Simulation summary

According to HISS, Fe3As2O8 (space group P-1, No. 2) (+1% isotropic strain within the (001) plane) has a calculated band gap of 3.69 eV.
At the GGA-PBEsol level, vanadium chromium ruthenium nitride (V2CrRuN4) (space group P3m1, No. 156) (-3.6% [1-100] uniaxial strain) shows a calculated band gap of 0.00 eV.
According to HSE, the Nb-Ag compound NbAg (space group P4/nmm, No. 129) has a calculated band gap of 0.00 eV.
According to r²SCAN, B4P3As (space group Amm2, No. 38) has a calculated band gap of 1.32 eV.
According to HSE, magnesium germanide (Mg2Ge3) (space group Pnnm, No. 58) has a calculated band gap of 0.00 eV.
At the HSE level, ordered Sn0.5Ge1.5Pb3 (space group Imm2, No. 44) shows a calculated band gap of 0.00 eV.
According to r2SCAN+rVV10, nickel aluminum antimonide (Ni12AlSb3) (space group P4/mmm, No. 123) (constrained to the Ni12AlAs3 lattice) has a calculated band gap of 0.00 eV.
At the r²SCAN level, strontium calcium oxide (Sr5CaO6) (space group C2/m, No. 12) shows a calculated band gap of 3.79 eV.
At the HSE level, PbGeAl2F10 (space group C2, No. 5) (constrained to the PbGeGa2F10 lattice) shows a calculated band gap of 6.36 eV.
According to MS2, the Ta-Ir-Co compound Ta2Ir3Co3 (space group Pm, No. 6) has a calculated band gap of 0.00 eV.
According to HSE, iron rhodium telluride (FeRh2Te4) (space group P-1, No. 2) has a calculated band gap of 0.00 eV.
At the HLE17 level, magnesium tin cadmium sulfide (Mg2SnCdS4) (space group C2/m, No. 12) (constrained to the Mg2SnCdSe4 lattice) shows a calculated band gap of 1.62 eV.